- Zr₃FeRh₂ (P4/mmm, #123): SevenNet-0 (machine-learned potential) (remark: doubtful: it relaxed to a cell whose proportions differ from the given one's by over 8%) volume 17.2 Å³ per atom
- Ru₂PdPtO₈ (Immm, #71): r²SCAN (remark: doubtful: the cell and its end members may not have kept one structure) energy of mixing from RuPdO4 and RuPtO4 in the Cmmm structure 6.898 meV/atom
- Na₂MgZnAs₂ (P4̄m2, #115): r²SCAN volume 21.6 Å³ per atom
- Sr₃AuN (Pm3̄m, #221): r²SCAN+SOC density of states within about 0.2 eV of the Fermi level 0.497 states/eV per atom
- ScTiFeRe3 (R3m): r²SCAN density of states within about 0.4 eV of the Fermi level 0.630 states/eV per atom, spin polarisation near the Fermi level 5.27 %, highest zone-centre vibration of the computed cell 320.9 cm⁻¹, largest spin moment on one atom 2.645 μB, energy of mixing from ScTiFe4 and ScTiRe4 in the F-43m structure -8.961 meV/atom
- In₇P₅As₂ (R3m, #160): PBEsol bulk modulus 63 GPa
- MgCu₂GeTe₄ (I4̄2m, #121), at 8 gigapascals: PET-OMat-S (machine-learned potential) volume 25.6 Å³ per atom
- Zr₃TiBi₂P₂ (P3m1, #156): r²SCAN+SOC volume 21.2 Å³ per atom
- Fr₂Cd₂BrCl₅ (Amm2, #38): LDA+U mean electron effective mass 0.35 electron masses
- ScCd₃AlO₆ (R3m, #160), cell parameters taken from ScZn₃AlO₆: r²SCAN (remark: without LO-TO splitting) highest zone-center phonon frequency 940 cm⁻¹
- CaLaRhCo (Amm2): r²SCAN (remark: doubtful: it relaxed to a cell whose proportions differ from the given one's by over 8%) net magnetic moment 0.37 μB per atom
- In₂Ga₃As₄Sb (R3m, #160), -1% biaxial strain parallel to (0001): r²SCAN calculated band gap 0.00 eV
- PtPbAsO₆ (P312, #149): PBEsol lowest optical phonon at the zone centre (negative if imaginary) 93.78 cm⁻¹
- GaAl₂N₂P (Cm, #8), +1.2% biaxial strain parallel to (100): PBEsol energy relative to the unstrained cell 3.326 meV/atom, mean in-plane stress, positive in tension 3.362 GPa
- Li3SbSe4 (P-43m): PET-OMat-S (machine-learned potential) volume 32.8 Å³ per atom
- RbMgAsBr₅Cl (P1, #1): BEEF-vdW formation energy -1.31 eV per atom
- B₂Al₄AsSb₅ (P3m1, #156), +6.75% [0001]/[11̄00] shear strain: vdW-DF3-opt1 (remark: without LO-TO splitting) highest zone-center phonon frequency 532 cm⁻¹
- CsTlCu₂Br₃Cl (P1, #1), +2.4% biaxial strain parallel to (001): r²SCAN lowest optical phonon at the zone centre (negative if imaginary) 19.54 cm⁻¹, mean electronic relative permittivity 3.351, long-wavelength refractive index (mean over directions) 1.831
- AlSe₂ (P1̄, #2): r²SCAN+D3(BJ) volume 25.9 Å³ per atom
- ordered As₂Se₁.₅Te₁.₅ (Cm, #8), -2% biaxial strain parallel to (100): rVV10 lowest optical phonon at the zone centre (negative if imaginary) 35.19 cm⁻¹
- Ni₂SnSb (P6̄m2, #187): r²SCAN density of states within about 0.4 eV of the Fermi level 0.449 states/eV per atom
- BaSrCuGe (R3m, #160): PET-MAD-S 1.6 (machine-learned potential) volume 35.6 Å³ per atom
- Mg₂Ga (P6₃/mmc, #194): TM formation energy -0.06 eV per atom [observed: Mg2Ga (P-62c): formation enthalpy -35.1 kJ/mol (referred to solid Mg and solid Ga)]
- GeSi₂ (Imma, #74), at 4 gigapascals: rMS-RPBEl calculated band gap 0.68 eV
- ZrTaSi (Fmmm, #69): HSE06 calculated band gap 0.00 eV
- PtAu₂Zn (I4̄m2, #119): MACE-MPA-0 (machine-learned potential) lowest optical phonon at the zone centre (negative if imaginary) 61.55 cm⁻¹
- Ti₂TaGe (Fm3̄m, #225): PBEsol density of states within about 0.2 eV of the Fermi level 0.702 states/eV per atom, mean Fermi velocity 3.538 10⁵ m/s, shear modulus (Hill average) 56.79 GPa, Young's modulus (Hill average) 152.3 GPa, elastic constant C11 200.0 GPa, elastic constant C12 139.3 GPa
- antifluorite Mg₂Si, ε_[001] = -2.4%, uniaxial: PET-MAD-S 1.6 (machine-learned potential) energy relative to the unstrained cell 4.749 meV/atom, uniaxial stress, positive in tension -3.008 GPa
- Be₂Zn₃S₄Te (R3m, #160): PBEsol elastic constant C13 41.00 GPa, elastic constant C33 155.6 GPa, elastic constant C44 33.75 GPa, Poisson's ratio (Hill average) 0.281, longitudinal speed of sound in a polycrystal 5.564 km/s, transverse speed of sound in a polycrystal 3.072 km/s
- ordered Sn₀.₈₇₅Ge₀.₁₂₅ (Cm, #8): r²SCAN+SOC density of states within about 0.2 eV of the Fermi level 0.051 states/eV per atom
- ZnInAsSe (R3m): PBEsol (remark: without LO-TO splitting) highest zone-center phonon frequency 231 cm⁻¹
- FePdAl₂ (P4/mmm, #123): MACE-MPA-0 (machine-learned potential) lowest optical phonon at the zone centre (negative if imaginary) 129.7 cm⁻¹